Crystal & Space group & Theory & Bulk modulus B [GPa] \\
\hline
Mg2Hg2Se3Te & P3m1 & PET-MAD-S 1.6 (machine-learned potential) & 44 \\
Sb2SSeTe & R3m & PBE+D3 & 39 \\